Compound	Space group	System	Functional	Result
MgTlO6I	P312	at 16 GPa	HSE06	theoretical energy gap 2.77 eV
InGa₅ScP₇	R3m	-	SG4	heat of formation -0.37 eV per atom
PbS2	I4/mcm	+3.6% uniaxial strain along [100]	LDA	E(ε) − E(0) 3.898 meV atom⁻¹; longitudinal stress in uniaxial tension (+) or compression (−) 1.611 GPa
In₄BAs₃Sb₂	R3m	-	PET-OMat-S (machine-learned potential)	C11 46.99 GPa; C12 47.82 GPa; C13 30.72 GPa; C33 96.80 GPa; C44 18.14 GPa
CaZn₂GaAl	Imm2	-	MACE-MPA-0 (machine-learned potential)	bulk elastic modulus 54 GPa
Ag₃TiF₇	R3m	-2% [112̄0] uniaxial strain	HSE06	theoretical energy gap 3.37 eV
Ba₄SbBiO	I4mm	-	PBEsol	C13 19.79 GPa; C33 54.46 GPa; C44 15.90 GPa; polycrystalline Poisson's ratio ν (Hill average) 0.263; speed of sound (longitudinal, polycrystalline) 3.168 km/s; transverse elastic wave velocity in the polycrystal 1.798 km/s
Ni₂In	Fd3̄m	-	HSE06	theoretical energy gap 0.00 eV
Zn₂Sn₂SeTe₃	R3m	-	PBEsol	cell volume per atom 25.4 Å^3/atom
PbGe2Si2	Imm2	on the lattice of SnGe2Si2	r2SCAN	density of states within about 0.2 eV of the Fermi energy 0.037 states/eV per atom
L12 Al₃Y	-	-	WC	density of states within about 0.2 eV of the Fermi energy 0.307 states/eV per atom; ⟨vF⟩ 7.890 10⁵ m/s
HfTaPd₁₀	C2/m	-	r²SCAN+SOC	theoretical energy gap 0.00 eV